Computed values

* a single Mn adatom on bare GaAs(110), unreacted with the surface: r2SCAN+rVV10 (remark: this method missed its lab check) binding energy against the free atom (positive if bound) 2.33 eV